Calculated properties

| Formula | Symmetry | Method | Remark | E_form [eV per atom] | expt. |
|---|---|---|---|---|---|
| SnZnSSe | P2/m | PBEsol | - | -0.4 | - |
| RuSrBa₂O₆ | No. 87 | PBEsol | - | -2.2 | - |
| CuRh₅Mn₂ | No. 139 | PBEsol | not the ground state | 0.0 | - |
| Nb₂GeSTe | No. 156 | rev-vdW-DF2 | - | -0.5 | - |
| Ga₄AlNSb₄ | No. 160 | MS1 | doubtful: it includes the strain energy of another functional's geometry | 0.0 | - |
| RbAgF6 | R-3 | LDA | doubtful: it includes the strain energy of another functional's geometry | -1.5 | - |
| Y4AuHg | P4/mmm | PBEsol | - | -0.5 | - |
| Ga₂In₃Sb₅ | No. 119 | SevenNet-l3i5 (machine-learned potential) | - | -0.1 | - |
| W₂NbS₆ | No. 8 | rev-vdW-DF2 | - | -1.1 | - |
| AlCu₁₄Mn | No. 123 | PBEsol | - | 0.0 | - |
| CuCoTi₂ | No. 123 | MACE-MPA-0 (machine-learned potential) | - | -0.2 | - |
| HgCu₂SiSeTe₃ | No. 8 | PBEsol | - | -0.1 | - |
| Pt4GeSi | P4/mmm | SCAN | - | -0.7 | - |
| uranium digermanide | No. 65 | PET-OMat-S (machine-learned potential) | - | -0.3 | formation enthalpy -20.9 kcal/mol (298 K) |
| Al₄CuCo₃ | No. 123 | mBEEF | doubtful: it includes the strain energy of another functional's geometry | -0.6 | - |
| Ni₂PtCoSi₅ | No. 44 | PBEsol | - | -0.5 | - |
| GaInTi₄C₂ | No. 166 | r2SCAN | - | -0.8 | - |
| Co₂TiZr₂Si₃ | No. 36 | HSE06 | - | -0.7 | - |
| Ru3Zn | Imm2 | PBEsol | - | 0.1 | - |
| La₂Na₂SbCl₅ | No. 139 | PBEsol+D3(BJ) | - | -1.8 | - |
| Rh₂TaMg | No. 225 | PBEsol | - | -0.5 | - |
| Sc₈Se₃ | No. 166 | rev-vdW-DF2 | - | -0.8 | - |
| In₃Ga₃Al₄P₆Bi₄ | No. 8 | PBEsol | - | -0.1 | - |
| GaRe₅ | No. 65 | r2SCAN | doubtful: it includes the strain energy of another functional's geometry | 0.2 | - |